DFT results

r2SCAN predicts that Ta6CuGe (Pm-3) has a mean atomic volume of 16.8 Å³ per atom.
r²SCAN+rVV10 gives Sr4Bi2O (I4/mmm) a mean atomic volume of 31.2 Å³ per atom.
r²SCAN+rVV10 gives KTlWO4 (C2/c) a mean atomic volume of 17.7 Å³ per atom.
r2SCAN gives Ga8Zr2N9 (P3m1) a mean atomic volume of 12.2 Å³ per atom.
r2SCAN predicts that Ca3H(BH4)2As (C2) (no spin) has a mean atomic volume of 12.9 Å³ per atom.
r2SCAN gives BaHg3Pb3 (R3m) a mean atomic volume of 31.3 Å³ per atom.
PBEsol predicts that NaYPd2Bi2 (P6_3/mmc) has a mean atomic volume of 23.0 Å³ per atom.
r²SCAN+rVV10 gives RbSiH3 (rubidium silanide) (R3m) a mean atomic volume of 20.0 Å³ per atom.
r2SCAN predicts that NiGeSe (P21/c) has a mean atomic volume of 16.7 Å³ per atom.
r²SCAN+rVV10 gives Cs2TlAsBr6 (R-3) a mean atomic volume of 36.7 Å³ per atom.
r²SCAN+rVV10 gives Ca4Tl3H2 (I4/mmm) a mean atomic volume of 23.0 Å³ per atom.
r2SCAN gives ReZn2Ge2 (Fmmm) a mean atomic volume of 18.9 Å³ per atom.
PBEsol gives LiAlBr4 (lithium aluminum bromide) (P2_1/m) a mean atomic volume of 29.8 Å³ per atom.
r2SCAN gives HgInAlTe4 (I-4) a mean atomic volume of 34.3 Å³ per atom.
r2SCAN predicts that CaBiHg2F7 (P1) has a mean atomic volume of 17.5 Å³ per atom.
r2SCAN predicts that Nb6AlSb (Pm-3) has a mean atomic volume of 17.9 Å³ per atom.